Calculated properties

compound  symmetry  case  method  remark  result
Ni2Al3  P-3m1  Zr on Ni's site  r²SCAN  -  Bader charge of Zr 0.93 e; magnetic moment of Zr 0 μB; relaxation volume 16.1 Å³; shortest Zr-Al distance 2.65 Å; shortest Zr-Ni distance 2.75 Å
Si(100)-(2×1), with one NH2 and one H on each dimer, and every NH2 on the same side of the row  -  Zr atom (bonded to 4 N, and to N of the surface) of intact adsorbed Zr(NMe2)4, coverage 0.85 per nm²  r2SCAN on r2SCAN+rVV10 geometries  -  Bader charge of Zr (ground state) 2.36 e; Bader charge of Zr (with the core hole, counting its charge) 2.26 e; adsorbate's gain of Bader electrons with the core hole (which overstates the charge transfer) 0.13
m-ZrO2  -  Mg–Si complex (MgZr–SiZr), q = -2  r²SCAN  -  Bader charge of Zr (one atom 4.3 Å from the defect's centre) 2.64 e; Bader charge of O (one atom 4.5 Å from the defect's centre) -1.30 e
hydroxylated hexagonal La2O3(0001), with 10.0 OH per nm²  -  Zr atom (in C6H18N3Zr; bonded to 3 N, and to 3 O of the surface) of the adsorbed product of the step O-H* + Zr(NMe2)4 → O-Zr(NMe2)3* + HNMe2, coverage 0.83 per nm²  r2SCAN on r2SCAN+rVV10 geometries  one of several forms of this termination; the surface is metastable, as it has a lower form; the product may have lower forms; a little less sure, as it converged slowly  Bader charge of Zr (with the core hole, counting its charge) 2.46 e; adsorbate's gain of Bader electrons with the core hole (which overstates the charge transfer) 0.36
bixbyite Y2O3  -  Zr–vacancy complex (ZrY–VO), charge +1, on the Y site with 6 O at 2.25 to 2.33 Å, atom: Zr with 5 O at 2.08 to 2.22 Å, part of the defect  r²SCAN  -  Bader charge of Zr (ground state) 1.70 e
zircon (ZrSiO4)  -  vacancy–H complex (V_Si–H_i), charge -3, atom: Zr with 8 O at 1.92 to 2.38 Å, 3.5 Å from the defect  r²SCAN  -  Bader charge of Zr (ground state) 2.67 e; change in the Bader charge of Zr (from the perfect crystal) -0.08 e
baddeleyite-type HfO2  -  Sr–Zr complex (SrHf–ZrHf), charge -2, atom: Zr with 7 O at 1.94 to 2.29 Å, part of the defect  r²SCAN  -  Bader charge of Zr (ground state) 2.63 e
excess Zr atom in non-crystalline HfO2  -  charge state +1, averaged over the lowest-energy site in each cell  r²SCAN  a learned potential made the glass; charge or spin leaves the guest in some cells  Bader charge of Zr 2.10 e; net spin moment 1 μB
hexagonal HfB2  P6/mmm, #191  Zr at the Hf position (ZrHf)  r²SCAN  -  Bader charge of Zr 1.64 e; magnetic moment of Zr 0 μB; relaxation volume 1.2 Å³; shortest Zr-B distance 2.52 Å; shortest Zr-Hf distance 3.14 Å